DFT results

- ordered CuGaS1.5Se0.5 in C2, No. 5: DFT-PBE calculated band gap 0.59 eV; vs observed: CuGaS1.5Se0.5 (alloy, I-42d): optical gap 2.14 eV (temperature not clearly stated, probably 77 K, absorption)
- TiZrS4 in P-3m1, +1.2% biaxial strain in the (0001) plane: DFT-r2SCAN calculated band gap 0.52 eV
- Zn3InScO6 in R3m, +1% uniaxial strain along [11-20]: DFT-PBEsol calculated band gap 0.99 eV
- cubic strontium titanium trioxide, uniaxial [111] strain of -1.2%: WC calculated band gap 1.83 eV; vs observed: unstrained SrTiO3 (Pm-3m): band gap 3.2 eV (bulk)